First-principles data

At the r²SCAN level, Ta2WCo9 [#160] (remark: doubtful: it includes the strain energy of another functional's geometry) shows an E_form of -0.02 eV/atom. According to PET-OMAD-S (machine-learned potential), Al4Sb3As [Amm2] has an E_form of -0.17 eV/atom. According to GGA-PBE, CSi3 [#160] has an E_form of 0.28 eV/atom. According to r²SCAN, In2GaSb3 [#119] has an E_form of -0.22 eV/atom. At the optB88-vdW level, AgInI4 [#166] shows an E_form of -0.68 eV/atom. At the GGA-PBEsol level, stannite Cu2ZnGeS4 [I-42m] shows an E_form of -0.49 eV/atom. According to GGA-PBEsol, Co8Ge5Si3 [R3] (remark: doubtful: it includes the strain energy of another functional's geometry) has an E_form of -0.44 eV/atom. At the GGA-PBEsol level, ZrSn3S8 [R-3m] (remark: doubtful: it includes the strain energy of another functional's geometry) shows an E_form of -0.67 eV/atom. According to r²SCAN, LiAlSn2P4 [#82] (remark: doubtful: it includes the strain energy of another functional's geometry) has an E_form of -0.36 eV/atom. At the SCAN level, ZnPbSe2 [#99] (remark: doubtful: it includes the strain energy of another functional's geometry) shows an E_form of -0.31 eV/atom. According to LAK, Hg2SnS2Te [#44] (remark: doubtful: it includes the strain energy of another functional's geometry) has an E_form of 0.01 eV/atom. According to revTPSS, PbSiAs2 [R3m] (remark: doubtful: it includes the strain energy of another functional's geometry) has an E_form of 0.30 eV/atom. At the r²SCAN level, La2ZnPbO6 [#123] (remark: doubtful: it includes the strain energy of another functional's geometry) shows an E_form of -2.30 eV/atom. At the PBE+D3(BJ) level, ordered Cd0.5Hg0.5HF [#65] shows an E_form of -0.67 eV/atom. At the SevenNet-0 (machine-learned potential) level, SrAgSBr [P4/nmm] shows an E_form of -1.26 eV/atom. At the GGA-PBE level, Hf9Cr4P [#194] shows an E_form of -0.21 eV/atom. At the GGA-PBEsol level, Hf5ZrN6 [P-3m1] (remark: doubtful: it includes the strain energy of another functional's geometry) shows an E_form of -2.07 eV/atom. According to LDA, ZnSiO3 [#72] (started as Ibam) has an E_form of -2.44 eV/atom. As measured, ZnSiO3 (phase not stated) has a formation enthalpy of -294.6 kcal/mol (298 K). According to GGA-PBEsol, tetragonal WO3 [P4/ncc] has an E_form of -2.21 eV/atom. In experiments on WO3 (monoclinic, P21/c), the formation enthalpy is -842.7 kJ/mol (298 K). At the revPBE level, KAgCl2 [#8] (remark: doubtful: it includes the strain energy of another functional's geometry) shows an E_form of -1.10 eV/atom. According to GGA-PBEsol, Pt3TeO6 [R3] has an E_form of -0.26 eV/atom. At the rSCAN level, In2CS [#156] (remark: doubtful: it includes the strain energy of another functional's geometry) shows an E_form of 0.10 eV/atom. At the revPBE level, GaN shows an E_form of -0.47 eV/atom. Experimentally, it has a formation enthalpy of -37.7 kcal/mol (N2 equilibrium pressure). According to SevenNet-l3i5 (machine-learned potential), MgCd2Se3 [#186] has an E_form of -0.83 eV/atom.